First-principles data

| Compound | Space group | Method | Remark | Result |
|---|---|---|---|---|
| Cu4Ge3La2Zn | #115 | r²SCAN | metallic, and in good metals electrons carry most of the heat | B/G 1.87; v_l 4.78 km s⁻¹; v_t 2.67 km s⁻¹; Debye velocity 2.97 km s⁻¹; Debye temperature (Θ_D) 338 K; κ_min 0.82 W/(m·K) |
| MoNi6Rh | #69 | r²SCAN | - | N(E_F) 0.90 per eV per atom |
| rubidium tetrabromopalladate | #123 | r²SCAN+rVV10 shifted to the HSE06 gap | - | long-wavelength limit of the optical refractive index n_∞ 1.79; ion-clamped dielectric constant 3.22; refractive index at a wavelength of 589 nm 1.86; Δn(λ → ∞) 0.241; refractive-index anisotropy at 589 nm 0.298; lowest photon energy with direct absorption coefficient α_dir ≥ 1 μm⁻¹ 3.59 eV |
| ordered CdTe0.75S0.25 | #25 | r²SCAN+rVV10 | - | bulk modulus B_0 46 GPa |
| RbH2PO4·H2O | #14 | HSE06 | - | computed smallest valence-to-conduction band separation at the same k-point 7.21 eV; bandgap calculated with spin–orbit coupling (SOC) 7.18 eV |
| B4Ti3 | #71 | r²SCAN | - | N(E_F) 0.30 per eV per atom |
| Nb3O6Sn | #193 | r²SCAN | - | hyperbolic window width 0.46 eV; ⟨ε_2^inter⟩ (800–2500 nm) 0.61 |
| Ga2Se2Te2Zn | #5 | r²SCAN+rVV10 | - | heat of formation -0.58 eV per atom |
| Er2InNi2 | #65 | r²SCAN | - | Er 5d PDOS at E_F (states/eV/Er atom) 0.45; Ni 3d PDOS at E_F (states/eV/Ni atom) 0.38; In 5s PDOS at E_F (states/eV/In atom) 0.038; In 5p PDOS at E_F (states/eV/In atom) 0.42 |
| Rb2MnGeTe4 | I-42m | r²SCAN+rVV10 shifted to the HSE06 gap | - | ordinary refractive index at 589 nm 2.88; n_c(589 nm) 3.51 |
| C18H18N4NiO6 | #2 | r²SCAN+rVV10 | - | hole effective mass along [110] 1.4 m0; hole effective mass at 18° from the normal to the ab plane 31 m0 |
| LiGdPo2 | R-3m | r²SCAN+rVV10 | - | Po quadrupolar asymmetry parameter η_Q 0.09 |